{"formula": "Ta12V4InSe7", "sg": "P4mm", "xc": "r2SCAN+rVV10", "formation energy [eV atom⁻¹]": -0.4}
{"formula": "Ba3AlTa2NbO12", "sg": "C2/m", "xc": "HSE06", "average volume per atom [A^3/atom]": 13}
{"formula": "cubic Hf3GeO8", "sg": "P-43m", "xc": "r2SCAN", "average volume per atom [A^3/atom]": 11}
{"formula": "tetragonal Pt11Ge6", "sg": "P-4m2", "case": "V_Pt^0, Pt-rich growth conditions", "xc": "r2SCAN", "formation energy [eV]": 1.0}
{"formula": "triclinic Pd2Ni13(110) slab", "sg": "P-1", "xc": "r2SCAN", "γ_surf [J m-2]": 2.0}
{"formula": "rhombohedral Ta15C13", "sg": "R-3m", "xc": "r2SCAN", "calculated energy band gap [eV]": 0.0}
{"formula": "tetragonal Fe8LaCa3As8(113) slab", "sg": "P4/mmm", "xc": "r2SCAN", "electron work function [eV]": 4.0}
{"formula": "rhombohedral WZnN2", "sg": "R3m", "case": "start: r²SCAN", "xc": "GW (G0W0@r2SCAN)", "calculated energy band gap [eV]": 0.5}
{"formula": "rhombohedral Al3ZnCu2PdRh", "sg": "R3m", "xc": "HSEsol", "ρ_calc [g cm⁻³]": 7.67, "decomposition energy ΔE_d (compound minus competing phases) [meV/atom]": 56}
{"formula": "tetragonal AlRu2Ge2(110) slab", "sg": "I4/mmm", "xc": "r2SCAN", "electron work function [eV]": 4.8}
{"formula": "monoclinic AlYCaGeO6", "sg": "Pc", "xc": "r2SCAN", "average volume per atom [A^3/atom]": 10}
{"formula": "hexagonal NaBC", "sg": "P6_3/mmc", "xc": "r2SCAN", "rigidity modulus [GPa]": 119, "Young modulus [GPa]": 280}